r2SCAN gives Ca substituting for Ga in Ga2S2Te (I41md) (4.17% Ca) a lattice constant a of 7.195 Å, a lattice constant c of 10.26 Å, a mean distance from the doped site to its 4 nearest neighbours of 2.783 Å and a change in volume per atom of 1.845 %.

r2SCAN gives BiSb₃S₆ (P2₁/m) a lattice constant a of 11.48 Å, a lattice constant b of 3.884 Å and a lattice constant c of 11.83 Å.

r2SCAN gives Fe substituting for Ta in tantalum disilicide (P3₁12) (1-in-9 replacement) a lattice constant a of 4.726 Å, a lattice constant c of 6.544 Å, a mean distance from the doped site to its 10 nearest neighbours of 2.631 Å and a change in volume per atom of -2.133 %.

r2SCAN predicts that Y substituting for Sc (site 2 of 2) in Sc₆PTe₃Se₂ (C2/m) (1-in-18 replacement) has a lattice constant a of 6.904 Å, a lattice constant b of 11.97 Å, a lattice constant c of 7.029 Å, a mean distance from the doped site to its 6 nearest neighbours of 2.910 Å and a change in volume per atom of 1.074 %.

r2SCAN predicts that Al substituting for B in SrInB₂O₆ (R-3) (1-in-8 replacement) has a lattice constant a of 4.973 Å, a lattice constant c of 17.35 Å, a mean distance from the doped site to its 3 nearest neighbours of 1.820 Å and a change in volume per atom of -0.891 %.

HSE06 predicts that La₂Ni₂O₅ (P4₂/m) has a lattice constant a of 6.614 Å, a lattice constant c of 5.375 Å, a density of 6.713 g/cm³, a mean distance to the nearest neighbour of 2.047 Å and a shortest distance between two atoms of 1.897 Å.

r2SCAN predicts that Cd substituting for Bi in Y₄Bi₃ (I-43d) (1-in-12 replacement) has a lattice constant a of 9.373 Å, a mean distance from the doped site to its 8 nearest neighbours of 3.196 Å and a change in volume per atom of -0.126 %.

r2SCAN predicts that PtAg₃ (I4/mmm) has a lattice constant a of 4.083 Å, a lattice constant c of 7.987 Å, a density of 12.93 g/cm³, a mean distance to the nearest neighbour of 2.856 Å and a shortest distance between two atoms of 2.856 Å.

r2SCAN gives Sb substituting for Sn (site 1 of 2) in Pb₃Sn₃S₂Se₄ (P-3m1) (1-in-12 replacement) a lattice constant a of 4.264 Å, a lattice constant c of 21.04 Å, a mean distance from the doped site to its 6 nearest neighbours of 2.957 Å and a change in volume per atom of 0.504 %.

PBEsol predicts that Cu substituting for Co in CoAgAl₂ (I-4m2) (1-in-9 replacement) has a lattice constant a of 3.674 Å, a lattice constant c of 8.115 Å, a mean distance from the doped site to its 12 nearest neighbours of 2.730 Å and a change in volume per atom of 0.715 %.

PBEsol predicts that K₂MgGeS₄ (C2) has a lattice constant a of 9.668 Å, a lattice constant b of 8.327 Å and a lattice constant c of 7.018 Å.

r2SCAN gives Pt6Te7I (R3m) (far pair) a lattice constant a of 8.009 Å, a lattice constant c of 37.97 Å and a shortest distance between the two I atoms of 5.437 Å.

r2SCAN gives Mg2Ir5ZnB2 (P4/mbm) a lattice constant a of 9.386 Å and a lattice constant c of 2.923 Å.

HSE06 gives S substituting for O (site 1 of 2) in YLu₂ScO₆ (R3) (1-in-24 replacement) a lattice constant a of 5.636 Å, a lattice constant c of 14.89 Å, a mean distance from the doped site to its 4 nearest neighbours of 2.514 Å and a change in volume per atom of 2.447 %.

r2SCAN gives Hg₂ZnSTe₂ (Cm) a lattice constant a of 14.62 Å, a lattice constant b of 4.361 Å and a lattice constant c of 12.45 Å.

r2SCAN predicts that Si substituting for As in LiSeAsS (Cm) (Si doping level: 12.5%) has a lattice constant a of 5.454 Å, a lattice constant b of 5.309 Å, a lattice constant c of 5.693 Å, a mean distance from the doped site to its nearest neighbour of 2.078 Å and a change in volume per atom of -0.083 %.